First-principles data

Within DFT (r2SCAN), BaCm₂F₈ (No. 12) is found to have a sizes of spin moments (with spin-orbit coupling, Cm) of 6.26 μB. PtAg₃F₇ (No. 8) was studied in DFT (r2SCAN), where its electron mass (at 6° from the normal to the bc plane) equals 0.62 m_e, its electron mass (along b) equals 0.66 m_e and its electron mass (at 6° from c) equals 0.67 m_e.